Formula & Symmetry & Case & Theory & Remark & Result \\
\hline
Ag$_{2}$MgSnSe$_{2}$Te$_{2}$ & C2 & - & DFT (PBEsol) & - & frequency of the lowest Γ-point optical mode (negative values denote imaginary frequencies) 30.44 1/cm \\
In6S4Se2Te3 & Cm & - & HSE06+D3(BJ) & - & computed lowest direct bandgap 0.521 eV \\
Ag$_{5}$Al$_{2}$ & I4/mmm & - & DFT (PBEsol) & - & formation energy per atom -0.09 eV atom⁻¹ \\
NbW$_{4}$Mo$_{2}$ & Cm & - & LAK & - & electronic DOS in a window of about ±0.2 eV centered on the Fermi energy 0.362 states/eV per atom \\
VPt2S2Se4 & P-3m1 & spins ferromagnetic & TM & - & net magnetic moment μ 0.15 μ_B/atom \\
Ba$_{3}$Sb$_{2}$P & P$\bar{6}$2m & - & SCAN & doubtful: it includes the strain energy of another functional's geometry & formation energy per atom -1.16 eV atom⁻¹ \\
MnCN2 & P63/mmc & - & DFT (PBEsol) & not the ground state & frequency of the lowest Γ-point optical mode (negative values denote imaginary frequencies) 49.30 1/cm \\
FeCo$_{3}$Pt & P2$_{1}$/m & ε$_{biax}$ = -1.5% in the (001) plane & PBEsol+DMFT & - & maximum long-time d-shell magnetic moment in the paramagnetic phase 2.039 μB; maximum instantaneous local moment of a d shell 2.505 μB \\
Hg$_{2}$Cd$_{4}$S$_{3}$Se$_{3}$ & P3m1 & ε$_{biax}$ = +1.6% in the (0001) plane & DFT (PBEsol) & - & volume 27.2 Å^3/atom \\
Mg$_{2}$CdHg$_{2}$Te$_{5}$ & F222 & - & hybrid DFT (HSE06) & - & energy relative to the C222 ordering -2.268 meV atom⁻¹ \\
Rb$_{2}$SiSb$_{2}$ & Ibam & - & BEEF-vdW & - & m$_{h}$* (harmonic average over directions) 0.733 m_0 \\
Co$_{3}$Ir$_{2}$Si$_{5}$ & C2/m & - & DFT (r2SCAN) & - & volume 11.9 Å^3/atom \\